Computed values

r2SCAN+rVV10 predicts that a single W atom on pristine α-MoO3(010) (unreacted with the surface) (remark: this method missed its lab check; an atom lies within the surface; rests on an intact structure that is metastable against reacting with the surface) has an adatom adsorption energy vs. free atom, sign chosen so that positive means bound of 7.14 eV.

r2SCAN+rVV10 gives W single atom on pristine 2D hexagonal bilayer SiO2, free-standing (at the transition state for passing through) (remark: the top is a crossing of two electronic states) an out-of-plane distance from the center plane of the sheet of 1.87 angstrom, a Bader effective charge of W, positive for electron loss of 0.23 e, a Hirshfeld moment on W of 3.35 μ_B, a total magnetization of 4 μ_B, a shortest W–O distance d_min of 2.47 angstrom and a shortest W–Si distance d_min of 3.05 angstrom.

r2SCAN+rVV10//rev-vdW-DF2 gives CH3C(O)CHCHCHC adsorbed on Ru(0001) (remark: the same calculation in rev-vdW-DF2 missed its lab check) a formation energy w.r.t. CH4(g) + H2O(g) + H2(g) of 5.01 eV.

ωB97M-V/SMD//B3LYP-D4 with no outer waters gives [Ta(O2)(OH)3(H2O)2] in water (distorted pentagonal bipyramidal, singlet, ligand bound by 2 O; ligand, in any protonation state: peroxide) a lowest Wiberg bond order from Ta to the ligand's O of 0.73, a highest Wiberg bond order from Ta to the ligand's O of 0.76, a smallest Wiberg bond order among the Ta–OH bonds of 0.79, a highest Wiberg bond index (WBI) between Ta and a hydroxide ligand of 0.84, a Ta–Ow Wiberg bond index (min) of 0.28 and a largest Wiberg index between tantalum and any aqua ligand of 0.29.

harmonic transition-state theory on rev-vdW-DF2 predicts that the reaction TiBr4* + H* → TiBr3* + HBr* on Si/Ti-terminated C54-TiSi2(131) (axes a < b < c) (remark: this method missed its lab check on barriers; probably too high; only an estimate, as no saddle converged) has a base-10 logarithm of the per-site forward rate constant in s⁻¹ at 200 °C and unit coverages of 0.8, a base-10 logarithm of the per-site forward rate constant in s⁻¹ at 300 °C and unit coverages of 3.2, a base-10 logarithm of the per-site forward rate constant in s⁻¹ at 400 °C and unit coverages of 5.0 and a log10 of the reverse reaction rate per site in s⁻¹ at unit coverages and 300 °C of 13.1.

ωB97M-V/C-PCM//B3LYP-D4 with no outer waters gives the ligand exchange reaction [Hg(H2O)6]²⁺ + NH3 → [Hg(NH3)(H2O)5]²⁺ + H2O in water (remark: the same calculation in ωB97M-V/SMD missed its lab check) a log₁₀ K_bind (25 °C) of 11.4.

RPBE on r2SCAN geometries predicts that vacancy-mediated migration of Sn in dititanium nitride (Ti2N) (space group P42/mnm, No. 136) (on Ti's site, paired with a vacancy of Ti) (remark: not checked against measurements; the host rearranges differently round the pair and the lone vacancy) has a solute–vacancy binding energy (positive = attractive) of 1.53 eV.

r2SCAN+rVV10 predicts that HfO2 (Pca2₁) doped with Ti at 12.5% of the cation sublattice ((001) film at -2% biaxial strain, one quasi-random Hf28Ti4O64 cell) (remark: not checked against measurements) has an a of 5.108 angstrom, a unit-cell edge b of 4.878 angstrom and a c of 5.079 angstrom.

r2SCAN predicts that substitutional Li solute on the Ag site at a coherent (111) twin boundary in metallic silver (Ag) (space group Fm-3m, No. 225) (remark: this method missed its lab check) has a Δγ per 1% of sites (dilute random solution estimate) of -0.2 mJ/m².

PBE0-D3(BJ) gives the gas-phase reaction Ru(allyl)2(CO)2 → Ru(allyl)(CO)2 + allyl (remark: not checked against measurements) a BDE at 298 K of 227.6 kJ mol⁻¹ and a molar reaction entropy Δ_rS_m at 298 K and 1 bar of 208 J/(mol K).

rev-vdW-DF2//r2SCAN+rVV10 predicts that the reaction [C4H10O3P]* + Ru(tmm)(CO)3 → [C4H10O3P]Ru(tmm)(CO)2* + CO (Ru(tmm)(CO)3 = tricarbonyl(trimethylenemethane)ruthenium) at a full inhibitor layer of butylphosphonic acid (bound by BuPO3H2 + OH* → PC4H10O3* + H2O; 1.4 per nm²) on a-WO3 surface (4.1 OH nm⁻²) representing the native oxide of tungsten (1.46 nm² cell) (remark: not checked against measurements; a structure isn't fully relaxed; its electronic state is in doubt; may be too low, as electrons probably enter the slab's coarsely sampled conduction band; one patch of a glass that a learned potential made) has a ΔE_rxn (separated reactants → separated products) of 1.28 eV.

rev-vdW-DF2 gives the reaction 3 Ni2Si(s) + Si3H8(g) → 6 NiSi(s) + 4 H2(g) (remark: not checked against measurements) a ZPE-uncorrected reaction energy (electronic energies only) of -1.95 eV, a ΔrG at 200 °C, pi = 1 bar for every gas of -3.32 eV, a ΔrG at 300 °C, pi = 1 bar for every gas of -3.57 eV and a ΔrG at 400 °C, pi = 1 bar for every gas of -3.83 eV.

harmonic transition-state theory on r2SCAN+rVV10//rev-vdW-DF2 gives the reaction Mo(NH2)F5* → MoF5* + NH2* on Mo/N-terminated β-Mo2N(001) (remark: the same calculation in rev-vdW-DF2 missed its lab check on barriers; may include the slab's own magnetism) a log10(kf/s⁻¹) at 200 °C of 7.2, a log10(kf/s⁻¹) at 300 °C of 8.0, a log10(kf/s⁻¹) at 400 °C of 8.6 and a log10 of the reverse reaction rate per site in s⁻¹ at unit coverages and 300 °C of -7.1.

rev-vdW-DF2 predicts that the reaction CNH* → NH* + C* on Si-terminated hexagonal MoSi2(10-11) (remark: not checked against measurements) has a reaction energy with each species adsorbed separately of -0.57 eV.

ωB97M-V//ωB97X-D3(BJ) gives the gas-phase ion-pair formation e⁻ + SnO(OH) → SnO⁺ + OH⁻ + e⁻ (remark: not checked against measurements) a thermodynamic threshold (T = 0 K) of 9.74 eV.

rev-vdW-DF2 gives the reaction H2* + Br* → HBr* + H* on N/Ti-terminated TiN(100) (remark: freeing the products takes more than this barrier; a reactant or product has no intact minimum) a hydrogen–hydrogen distance in the transition structure (bond being broken) of 3.90 angstrom, a d(H–Br) at the transition state for the incipient bond of 1.44 angstrom, a modulus of the imaginary harmonic frequency of the transition structure on a rigid slab of 189 1/cm, a Q_ads^TS (Bader, net) of -0.50 e and a ZPE correction to the forward barrier of -0.05 eV.

scalar-relativistic CCSD(T) gives a pair of neutral Ni and Ag atoms in vacuum (lowest electronic state found, relative to the separate atoms) (remark: not checked against measurements) an interatomic potential at 1.6 Å of 7.895 eV, an interatomic potential at 1.8 Å of 2.035 eV, an interatomic potential at 2 Å of -0.404 eV and an interatomic potential at 2.2 Å of -1.338 eV.

DD-r2SCAN predicts that the point defect Ni(Si) in elemental silicon (Si) (net spin 1 μB at charge +1 and 0 μB at charge 0) (remark: the spin is unsure; a lower electronic state was found; such values missed their lab check) has an E_rel (q = +1, from the q = 0 geometry) of 0.12 eV, a SHR in charge state +1, from the geometry of charge state 0 of 10, a ħω_eff, charge state q = +1, along the +1/0 configuration coordinate of 12 meV, an E_rel (q = 0, from the q = +1 geometry) of 0.13 eV, a SHR in charge state 0, from the geometry of charge state +1 of 8.1 and a ħω_eff, charge state q = 0, along the +1/0 configuration coordinate of 16 meV.

r2SCAN+rVV10 gives one Ar atom in amorphous phase of TiO2 (at one cell's lowest site, centred 1.79 Å from the nearest atom of the undisturbed glass, closest contact Ar to O 2.58 Å) (remark: not checked against measurements; a learned potential made the glass; bonds of the glass change) a binding energy of the dissolved species in the host (free gas as zero, negative if bound) of 0.85 eV and a ΔZPE of dissolution of 0.03 eV.

ωB97X-D3(BJ) predicts that gaseous GaOBr⁺ (doublet, cation of: bromooxogallium) has a vibrational wavenumber in the harmonic approximation (mode 1 out of 4, lowest first) of 129 1/cm, a vibrational wavenumber in the harmonic approximation (mode 2 out of 4, lowest first) of 134 1/cm, a vibrational wavenumber in the harmonic approximation (mode 3 out of 4, lowest first) of 366 1/cm and a vibrational wavenumber in the harmonic approximation (mode 4 out of 4, lowest first) of 776 1/cm.

r2SCAN+rVV10 gives zincblende GaN with 8.33% of the cations replaced by Be and 8.33% of the anions by O (stress-free, one quasi-random Ga44Be4N44O4 cell) an ECN(O) of 3.7 and an average length of bonds to O of 1.930 angstrom.

r2SCAN ΔSCF on r2SCAN+rVV10 geometries gives an N atom (bonded to 2 C and Hf) of intact adsorbed Hf(NEtMe)4 on HfO2(-111) (monoclinic, hydroxylated, 2.3 terminal OH nm⁻² + 2.3 bridging OH nm⁻²) (coverage 0.76 per nm²) (remark: its lab check passed, but had no case like this) an EB(N 1s) (adsorbate-free surface E_vac = 0, calibrated to one experimental line) of 402.32 eV.

ωB97X-D3(BJ) predicts that gaseous ZnEt(SiMe3)⁻ (doublet, anion of: ethyl(trimethylsilyl)zinc) (remark: the ion is at best metastable) has a Hirshfeld charge q(Zn) of -0.06 e, a total Hirshfeld charge of the C₂H₅ ligand of -0.44 e, a Hirshfeld charge on the trimethylsilyl ligand of -0.50 e, a Hirshfeld spin on Zn of 0.64, a net Hirshfeld spin population (α − β) on CH2CH3 of 0.11 and a Hirshfeld spin population on the trimethylsilyl ligand of 0.25.

r2SCAN gives the point defect W(Cu) in theta-copper dialuminide (remark: not checked against measurements) a relaxation volume of 10.4 Å^3, a slope of the defect formation energy versus biaxial strain in the (001) plane (tensile positive) of -106 meV/% and a strain derivative of the defect formation energy under uniaxial tension along [100] of -33 meV/%.